Computed values

r2SCAN+rVV10 gives a film of Sc<sub>2</sub>C(01-11) [P-3m1] on Ga<sub>3</sub>PO<sub>7</sub>(11-20) [R3m] a shortest interfacial contact distance of 1.90 Å.
r2SCAN+rVV10 predicts that a film of YB<sub>6</sub>(110) [Pm-3m] on FeRh(110) [Pm-3m] has a work of separation per unit area of 3.40 J/m2, a shortest interfacial contact distance of 2.20 Å and a contact potential difference Φ(YB<sub>6</sub>) − Φ(FeRh) of -1.21 eV.
r2SCAN+rVV10 gives Pm-3m Ca3SnO(110) on Fm-3m SrTe(100), fit 2 a work of separation per unit area of 0.565 J/m2, a shortest interfacial contact distance of 3.01 Å and a dipole potential step across the interface of -0.221 eV.
r2SCAN+rVV10 gives Fm-3m LiBr(100) on F-43m GaAs(100), fit 2 a work of separation per unit area of 0.506 J/m2, a shortest interfacial contact distance of 2.73 Å and a dipole potential step across the interface of -0.492 eV.
HSE06 + spin-orbit coupling predicts that the Ge/Ge<sub>0.21875</sub>Si<sub>0.78125</sub> interface, pseudomorphic on Si<sub>0.125</sub>Ge<sub>0.875</sub>(110) has a conduction band discontinuity ΔE<sub>c</sub> (positive if higher in Ge0.21875Si0.78125) of -0.315 eV, a valence band discontinuity ΔE<sub>v</sub> (positive if higher in Ge) of 0.515 eV, a computed energy gap of Ge of 0.676 eV and a computed energy gap of Ge0.21875Si0.78125 of 0.875 eV.
r2SCAN+rVV10 with HSE06 band edges gives WSe2 on ZrNI (remark: this method failed a lab check: barrier for holes) a valence band discontinuity ΔE<sub>v</sub> (positive if higher in ZrNI) of -0.150 eV.
r2SCAN+rVV10 predicts that the Ag(001)–BaO-ended cubic perovskite-structured BaTiO<sub>3</sub>(001) interface (remark: this method failed a lab check: a work of adhesion's change between two substrates) has an interface separation energy of 0.540 J/m2, a work of adhesion (capped at twice the metal surface energy) of 0.537 J/m2 and a wetting angle θ of 126 degrees.
r2SCAN+rVV10 with HSE06 band edges gives R-3m CuAlO2(01-12) on F-43m AlAs(110) a valence band discontinuity ΔE<sub>v</sub> (positive if higher in CuAlO<sub>2</sub>) of -0.755 eV and a conduction band discontinuity ΔE<sub>c</sub> (positive if higher in CuAlO<sub>2</sub>) of 0.762 eV.